When NH₃(ad) → NH₂(ad) + H(ad) on Cp/Rh(211) (Cp precoverage 1.7 × 10¹⁴ cm⁻²) (1.78 nm² cell) is calculated with rev-vdW-DF2 (remark: this method missed its lab check on clean surfaces' barriers; the search may have missed a lower arrangement of the layer), the Ea from the adsorbed reactant is 0.82 eV and the reverse activation barrier from the separately adsorbed products is 1.32 eV.

We ran harmonic transition-state theory on RPBE//rev-vdW-DF2 on SiH₃OCH₃* dissociation into CH₃O* + SiH₃* on the silicon-terminated (210) surface of HfSi (b < c < a setting) and found that its log10(kf/s⁻¹) at 200 °C is 9.9, its log10(kf/s⁻¹) at 300 °C is 10.3, its log10(kf/s⁻¹) at 400 °C is 10.7, its log10 of the reverse reaction rate per site in s⁻¹ at unit coverages and 300 °C is 6.4 and its log10 of the reactive sticking probability at 300 °C is -1.2.